Simulation summary

compound  space group  system  functional  result
MoSeTe  P-6m2  +2% biaxial strain in the (0001) plane  HSE06@PBE  computed band gap 0.81 eV
WTeMoO9  P-3m1  P-3m1 order with 100% unlike pairs  PBEsol  computed band gap 1.30 eV
ordered Ge0.5Sn2.5N4  R-3m  -  PBE  mass density 7.048 g/cm^3; mean nearest-neighbor separation 2.104 angstrom; a 6.387 angstrom; lattice parameter c 15.57 angstrom; d_avg (Sn site to first-shell neighbours) 2.167 angstrom
ordered WS0.5Se1.5  Pmn21  -  r²SCAN+D3(BJ)  computed band gap 1.11 eV
ordered Hf0.5Zr0.5O2  P21  +2.4% biaxial strain in the (010) plane  PBE0@PBE  computed band gap 6.50 eV
CoCrS2Br2  -  sheet, +1% biaxial strain in its plane  revPBE  magnetic moment per atom 0.50 μB per atom
NiNaKF4  Fmm2  -  r2SCAN  effective mass of electrons 5.28 m0
ordered Sc0.75In0.25N  P21/m  +1.5% uniaxial strain along [100]  PBE0  computed band gap 2.68 eV
NiPdCo5  Cm  +1% biaxial strain in the (001) plane  PBE  magnetic moment per atom 1.35 μB per atom
L12 NbRu3  Pm-3m  -  PBE  average volume per atom 14.7 Å³/atom
Ag3V  Pm-3m  -  PBE  computed band gap 0.00 eV
NbMo3  Cmmm  -  SCAN  density of electronic states g(E) within roughly 0.2 eV on either side of the Fermi level 0.472 states/eV per atom; ⟨vF⟩ 7.466 10⁵ m/s